Compound; Space group; System; Functional; Cu acceptor level above the valence band maximum [eV]; Depth of the defect's deepest level from the nearer band edge [eV]
tetragonal Zn₄As₂Se; I-42d, No. 122; Cu_Zn; r2SCAN+rVV10, against HSE06's band edges; 0.88; 0.88
Zn3As2Se6; I-43m; Cu on Zn's site; r2SCAN+rVV10, against HSE06's band edges; 1.22; 1.22